First-principles data

Task: estimate the a dielectric-dependent hybrid + SOC result for β-Al1.25In0.5Ga0.25O3/β-(AlxGa1−x)2O3 (x = 0.375) (substrate: β-Ga2O3(−201)) (remark: this method failed a lab check: barrier for holes).
Answer: valence band offset E_v(first layer) − E_v(second layer) 0.186 eV

Task: estimate the a dielectric-dependent hybrid + SOC result for BaSnO3/LaLuO3 (substrate: BaSnO3(001)) (remark: this method failed a lab check: barrier for electrons).
Answer: conduction band offset E_c(second layer) − E_c(first layer) 4.456 eV

Task: estimate the r2SCAN+rVV10 result for the aluminium diboride-type ScB2(10−11)–Mg(0001) interface.
Answer: work of interfacial separation per unit area 1.81 J m-2, work of adhesion W_ad (at most 2γ_metal) 1.33 J m-2, contact angle (CA) 0 deg and film–substrate separation 1.98 Å

Q: What does r2SCAN with HSE06 band edges give for the interface between Ru and AlN(0001) (remark: this method failed its lab check)?
A: The Schottky barrier to the conduction band is 3.34 eV and the Schottky barrier to the valence band is 2.27 eV.

Task: estimate the dielectric-dependent PBE0 result for the a-Si0.6Zr0.4O2/Ge interface (remark: a learned potential made the glass; this method failed its lab check).
Answer: calculated gate dielectric bandgap 7.749 eV

Task: estimate the r2SCAN+rVV10 result for Mg3Nb6O11(11-20) with a NiSb2(010) overlayer.
Answer: minimum interfacial distance 2.64 Å and interfacial dipole 1.49 eV

Q: What does r2SCAN+rVV10 give for Fd-3m HfMo2(111) on Fm-3m HfO2(111)?
A: The minimum interfacial distance is 2.10 Å and the interfacial dipole is -0.14 eV.

Task: estimate the r2SCAN+rVV10 result for F-43m BP(110) on F-43m ZrCoBi(110).
Answer: interface separation energy 2.46 J m-2, minimum interfacial distance 2.17 Å and interfacial dipole 1.72 eV

Q: What does r2SCAN meta-GGA give for RhZr on amorphous Al2O3 (remark: a learned potential made the glass)?
A: The vacuum work function of the separated metal slab is 3.347 eV and the work per unit area to separate the interface without relaxation is 2.978 J m-2.

Q: What does r2SCAN+rVV10 with HSE06 band edges give for Pm-3m LaZn(111) on R-3m NaRhO2(0001) (remark: this method failed a lab check: a barrier's change between two metals on one substrate)?
A: The Schottky barrier to the conduction band is 0.32 eV and the Schottky barrier to the valence band is 2.93 eV.

Q: What does r2SCAN meta-GGA give for the interface between AuPb2 and 3C-SiC(001)?
A: The specific interface energy γ_i is 1.39 J m-2.

Task: estimate the r2SCAN+rVV10 with HSE06 band edges result for the ZrSiTe/1L-GeS junction (remark: this method failed a lab check: a barrier's change between two contacts, against spectra).
Answer: Schottky barrier to the conduction band 1.72 eV and Schottky barrier to the valence band 0.679 eV

Q: What does r2SCAN with HSE06 band edges give for the interface between Pt5Ga3 and BAs(001) (remark: this method failed its lab check)?
A: The Schottky barrier to the conduction band is 1.38 eV and the Schottky barrier to the valence band is 0.39 eV.

Q: What does r2SCAN+rVV10 give for Mo(110) on C(0001) (graphite structure) (remark: this method failed its lab check)?
A: The work of interfacial separation per unit area is 1.02 J m-2, the work of adhesion W_ad (at most 2γ_metal) is 1.02 J m-2 and the contact angle (CA) is 134 deg.

Task: estimate the r2SCAN+rVV10 with HSE06 band edges result for the Rh(111)/1L-α-In2Se3 (octahedral In down) junction (remark: this method failed a lab check: a barrier's change between two contacts, against spectra).
Answer: Schottky barrier to the conduction band -0.318 eV and Schottky barrier to the valence band 1.856 eV

Task: estimate the r2SCAN meta-GGA result for the a-Sm0.6Al0.4O1.5/4H-SiC interface (remark: a learned potential made the glass).
Answer: density of the dielectric 5.728 g/cm3 and high-frequency dielectric constant of the insulator 3.467